Calculated properties

Sr2TiPbO6 (P21/c), N substituting for O (site 2 of 3), 1 in 24 | hybrid DFT (HSE06) | calculated widest DOS gap near the Fermi level EF: 2.370 eV | calculated E_LUMO − E_HOMO: 2.370 eV | cell spin magnetic moment: 1 Bohr magnetons | maximum spin magnetic moment on a single atom: 0.727 Bohr magnetons